Computed values

| formula | symmetry | method | remark | result |
|---|---|---|---|---|
| LuNi₄B | P6/mmm, #191 | r²SCAN | not checked against measurements | ballistic conductance per unit area across the (0001) plane 0.660 ×10¹⁵ S/m²; ballistic conductance per unit area across the (10-10) plane 0.365 ×10¹⁵ S/m²; ballistic conductance per unit area across the (11-20) plane 0.368 ×10¹⁵ S/m²; ballistic conductance per unit area across the (10-11) plane 0.509 ×10¹⁵ S/m²; direction-averaged specific Sharvin conductance 0.504 ×10¹⁵ S/m² |
| gaseous BaCl2 | - | PBE0-D3(BJ) | - | Ba-Cl bond length (central atom to ligand) 2.717 Å; intrinsic atomic orbital charge on the central Ba 1.88 e; net atomic charge of the central barium atom by Bader partitioning 1.60 e |